Calculated properties

With r2SCAN meta-GGA, we obtain for Sc substituting for Zr in ZrSiO4 (I41/amd) (25% Sc) an a-axis lattice constant of 6.614 Å, a c-axis length of 6.003 Å, an avg. dopant–NN distance (8 neighbors) of 2.226 Å and a change in average atomic volume of -0.043 %.
Calculations on Ru<sub>3</sub>Ni<sub>2</sub>Cu (No. 5) with DFT (PBEsol) yield an a-axis lattice constant of 4.472 Å, a b lattice parameter of 7.714 Å, a c-axis length of 4.457 Å, a density ρ of 11.06 g/cm^3, a mean distance to the closest neighbouring atom of 2.555 Å and a lattice parameter β (conventional cell) of 109.0 degrees.